Simulation summary

According to r²SCAN, the (01-15) surface of TiV2C2 [R-3m] has a surface formation energy of 2.3 J/m^2.

At the r2SCAN+rVV10 level, the (001) facet of monoclinic InSbTe3 [No. 11] shows a surface formation energy of 0.1 J/m^2.

At the r²SCAN level, the (110) facet of tetragonal YIr3P [No. 107] shows a surface formation energy of 1.8 J/m^2.

According to r2SCAN+rVV10, the (601) surface of In5SnSb3Te [C2221] has a surface formation energy of 0.6 J/m^2.

At the r²SCAN level, the (320) facet of triclinic V13Re2 [No. 2] shows a surface formation energy of 2.9 J/m^2.

At the r²SCAN level, the (0001) facet of rhombohedral Ti3MnCo4 [No. 166] shows a surface formation energy of 2.8 J/m^2.

At the r²SCAN level, the (001) facet of orthorhombic FeNiAl5 [No. 38] (non-spin-polarized) shows a surface formation energy of 1.6 J/m^2.

At the r²SCAN level, the (100) facet of cubic ThAl2 [No. 227] shows a surface formation energy of 1.4 J/m^2.

At the r2SCAN+rVV10 level, the (001) facet of monoclinic As2TeS2 [No. 12] shows a surface formation energy of 0.2 J/m^2.

According to r²SCAN, the (0001) facet of trigonal Ti6C5 [No. 164] has a surface formation energy of 1.5 J/m^2.

According to r2SCAN+rVV10, the (10-14) facet of rhombohedral Na3HgF6 [No. 146] has a surface formation energy of 0.4 J/m^2.

At the r2SCAN+rVV10 level, the (121) facet of tetragonal CdInAlSe4 [No. 82] shows a surface formation energy of 0.6 J/m^2.